Calculations on ordered BaMg$_{0.5}$Zn$_{0.5}$Ge in #12 with r²SCAN yield a density of 4.813 g/cm3, an average nearest-neighbor distance of 2.907 Å, an a-axis lattice constant of 20.92 Å, a unit cell dimension b of 4.574 Å, a length of lattice vector c of 7.945 Å and an angle β between the conventional lattice vectors a and c of 112.3 degrees.